{"formula": "ScZn2Ge3", "sg": "#139", "xc": "r²SCAN", "net moment [μB per atom]": 0.00}
{"formula": "hexagonal Mg3BN3", "xc": "r²SCAN", "density [g/cm³]": 2.41, "energy above competing phases [meV/atom]": 16, "cohesive energy [eV/atom]": 4.71, "experimental value": "density 2.4 g/cm³ (hexagonal, Mg3BN3(I), low-pressure phase, calculated from lattice parameters)"}